1. TiSnS₃Se, 2D form: r²SCAN (remark: doubtful) ionization energy 6.32 eV
2. (0001)-oriented trigonal RhCu₂ surface (P3̄m1, No. 164), 12.5 Å thick layer: r²SCAN density of states N(E) averaged over approximately EF ± 0.2 eV 0.867 states/eV per atom
3. rhombohedral AcCd₂BiO₆ (R3, No. 146), substitutional chlorine on the oxygen site (Cl(O)) (site 1 of 2), 1 out of 18: r²SCAN+D3(BJ) (remark: doubtful: the moment doesn't fit the electron count, so bands are partly filled on this k-mesh) calculated widest band gap in the vicinity of the Fermi level 1.675 eV, calculated HOMO-LUMO energy gap ΔEHL 0.000 eV
4. monoclinic SrLa₂AlO (P2/m, No. 10), substitutional nitrogen on the oxygen site (N(O)), 1 out of 6: optB88-vdW (remark: doubtful: it includes the strain energy of another functional's geometry) substitutional energy 2.67 eV
5. Ti4Mo3, (10-11) film, about 11 Å thick ({433} on the underlying cubic axes), with Hf for the outermost Ti: HSEsol vacuum work function 3.01 eV
6. tetragonal ordered Cs₀.₅K₁.₅In₃ (I4mm, No. 107): r²SCANh+SOC (remark: doubtful: it includes the strain energy of another functional's geometry) energy relative to the composition-weighted average of Cs₂In₃ and K₂In₃ in their I4/mmm forms 2.151 meV per atom
7. (010)-oriented orthorhombic ordered Sn₀.₂₅Si₀.₇₅ surface (Imm2, No. 44), 19.8-Å-thick slab passivated with hydrogen: N12-SX electron affinity 3.52 eV
8. NbO₂I, substitutional bromine on the iodine site (Br(I)) in a sheet, x_Br = 12.5%: GGA-PBEsol (remark: doubtful) electron affinity 4.99 eV
9. (101̄0)-oriented trigonal CoPt surface (P3̄m1, No. 164), 4.6 Å thick layer: EAM (force field) surface formation energy 2.21 J/m²
10. cubic K₂LiNiF₆ (Fm3̄m, No. 225), substitutional strontium on the potassium site (Sr(K)), 1 out of 6: r²SCAN density of states N(E) averaged over approximately EF ± 0.4 eV 0.155 states/eV per atom, spin polarization ratio near the Fermi energy -58.68 %, net magnetic moment of the simulation cell (spin only) 6 μ_B, highest spin moment of any atom 2.068 μ_B
11. RbTiSe₂, (001) thin film, approximately 8 Å thick, indexed in the ordered unit cell, with S on the outermost Se sites: SCAN+rVV10 highest spin moment of any atom 0.856 μ_B
12. (311)-oriented L12 VPt₃ surface, 5.8 Å thick layer: GGA-PBEsol magnetic moment per atom 0.09 Bohr magnetons per atom
13. (010)-oriented orthorhombic Zn₂HfO₄ surface (Pbam, No. 55), 4.8 Å thick layer: GGA-PBEsol electron affinity 3.10 eV
14. (110)-oriented cubic Cs₂PtF₆ surface (Fm3̄m, No. 225), 9.5 Å thick layer: GGA-PBEsol electron affinity 4.06 eV
15. TiNb2Ru3 (P4/mmm): HSEsol density of states N(E) averaged over approximately EF ± 0.4 eV 0.707 states/eV per atom
16. tetragonal BaMg₂PtAu (I4mm, No. 107), neutral antisite platinum on the gold sublattice (Pt(Au)), simulation box of 25 atoms: r²SCAN density of states N(E) averaged over approximately EF ± 0.4 eV 0.387 states/eV per atom